{"formula": "zircon-type hafnium silicate", "case": "V_O–P_Si center, charge +1, atom: P with 3 O at 1.60 to 1.61 Å, part of the defect", "xc": "DFT (r2SCAN)", "ground-state partial charge on phosphorus from Bader analysis [e]": 2.29}
{"formula": "homogeneous gas reaction in which NiCl₂ and SiH₂I₂ swap ligands to yield NiClI and SiH₂ClI", "xc": "ωB97X-D3(BJ)", "entropy change of the reaction at 298 K and 1 bar [J/(mol K)]": 10.8, "ZPE correction to ΔH_rxn [kJ mol⁻¹]": 1.0}
{"formula": "wurtzite gallium nitride", "sg": "P6₃mc", "case": "In_Ga–Ca_Ga center, charge 0, spin 1/2, about C1 symmetry, nucleus: Ga with 4 N at 1.93 to 1.96 Å, 1.96 Å from the atom with the most spin", "xc": "PBEsol on HSE06 geometries", "⁶⁹Ga quadrupolar coupling constant C_Q [MHz]": 13.9, "integrated spin magnetization in the atom's Voronoi volume [electrons]": -0.002}
{"formula": "reconstructed clean monoclinic HfO₂(001) after O → 2 Cl replacement at a density of 0.9 per nm²", "case": "recoil ejection of HfCl from the surface, 20.65 eV recoil of HfCl as a whole along the outward surface normal, 4 Hf-O bonds to the surface, Hf 1.77 Å below the highest atom, 1.06 nm² cell, 0 K, single trajectory, departing fragment = kicked atoms plus any ligands still attached, minus any atoms that broke away", "xc": "r2SCAN molecular dynamics", "remark": "may be off, as the trajectory didn't conserve energy well", "restoring (binding) force on the ejecting fragment at 117.64 fs [eV/Å]": 2.70, "restoring (binding) force on the ejecting fragment at 144.55 fs [eV/Å]": 4.18, "restoring (binding) force on the ejecting fragment at 177.55 fs [eV/Å]": 1.82, "restoring (binding) force on the ejecting fragment at 222.55 fs [eV/Å]": 1.12, "restoring (binding) force on the ejecting fragment at 273.54 fs [eV/Å]": 2.71}
{"formula": "gaseous V(O)Me", "case": "name: methyloxovanadium", "xc": "G0W0@ωB97X-D3(BJ)//ωB97X-D3(BJ)", "remark": "not checked against measurements", "negative of the energy of occupied level 1 relative to vacuum, counted from the highest, degenerate levels grouped [eV]": 8.1, "negative of the energy of occupied level 2 relative to vacuum, counted from the highest, degenerate levels grouped [eV]": 8.5, "negative of the energy of occupied level 3 relative to vacuum, counted from the highest, degenerate levels grouped [eV]": 9.4, "negative of the energy of occupied level 4 relative to vacuum, counted from the highest, degenerate levels grouped [eV]": 9.6, "negative of the energy of occupied level 5 relative to vacuum, counted from the highest, degenerate levels grouped [eV]": 11.9, "negative of the energy of occupied level 6 relative to vacuum, counted from the highest, degenerate levels grouped [eV]": 12.0}
{"formula": "low quartz (silica)", "case": "Hᵢ–Hf_Si center, lowest formation energy configuration for each q", "xc": "hybrid DFT (HSE06)", "remark": "not checked against measurements", "lowest principal value of the elastic dipole tensor for q = -1, E_F = E_VBM (positive = expansive) [eV]": 2.1, "elastic dipole P_mid (intermediate eigenvalue, positive for outward expansion of the crystal), charge -1, E_F = VBM [eV]": 5.9, "highest elastic dipole principal value for the defect with charge -1, Fermi level at the top of the valence band (expansion positive) [eV]": 10.0}
{"formula": "amorphous In-Ga-Zn-O (In:Ga:Zn = 1:4:1)", "case": "O atom (bonded to 1 In, 2 Ga and 1 Zn; 2.98 Å from the defect) at an O vacancy holding two H (charge 0; as two H on metals; the missing O was bonded to 1 In, 1 Ga and 1 Zn; nearest metals Zn at 2.1 Å, Ga at 2.2 Å, In at 2.6 Å, Ga at 2.8 Å and Zn at 3.1 Å)", "xc": "DFT (r2SCAN)", "remark": "not checked against measurements; a learned potential made the glass; with the core hole its sign may differ", "O 1s binding energy shift without final-state effects, relative to the O average in the defect-free film [eV]": 0.13, "O 1s binding energy shift in the initial-state approximation, relative to the same atom without the defect [eV]": 0.02}
{"formula": "the gas-phase ligand exchange Ni(dmap)2 + Si2H6 → NiH(dmap) + CH3N(CH3)CH2CH(CH3)OSiH2SiH3", "case": "dmap: 1-dimethylamino-2-propoxide", "xc": "transition-state theory with Eckart tunneling on ωB97M-V//ωB97X-D3(BJ)", "remark": "not checked against measurements; needs a change of spin, so may be far slower; a path in another spin may be far faster", "log_10 P_r (reaction probability per collision, triplet path, HPL, 100 °C)": -7.9, "log_10 P_r (reaction probability per collision, triplet path, HPL, 200 °C)": -6.3, "log_10 P_r (reaction probability per collision, triplet path, HPL, 300 °C)": -6.1, "log_10 P_r (reaction probability per collision, triplet path, HPL, 400 °C)": -6.0}